r2SCAN+rVV10 predicts that a shorted capacitor of tetragonal (P4mm) BaTiO3 (001) between Fe(001) electrodes (16 cation planes thick, ending in TiO2 below and BaO above, bcc Fe strained to fit the film, abrupt single-domain model, polarized away from the top interface, reached by spontaneous reversal from the opposite polarity, at the interface that the polarization points away from) (remark: not checked against measurements) has a density of atomic contacts across the interface between film-side O and electrode-side Fe of 6.4 per nm², a d_min(O_film–Fe_electrode) of 1.93 Å, a mean contact distance between the film's oxygen and the electrode's iron atoms of 1.93 Å, a density of atomic contacts across the interface between film-side Ba and electrode-side Fe of 31.8 per nm², a d_min(Ba_film–Fe_electrode) of 2.78 Å and a mean contact distance between the film's barium and the electrode's iron atoms of 3.42 Å.